Calculated properties

Within r2SCAN+rVV10, LiZnSnSbO$_6$ in R3 is found to have an energy separation to the next conduction band at the CBM of 3.62 eV, a smallest energy separation to the next band among states near the valence band maximum of 0.13 eV, a hole effective mass in the lightest direction of 1.72 m_0, a highest hole effective mass in any crystal direction of 5.34 m_0, an energy separation between the VBM and the opposite-spin valence band edge of 0.00 eV and a VB1–VB2 splitting at the VBM of 0.34 eV.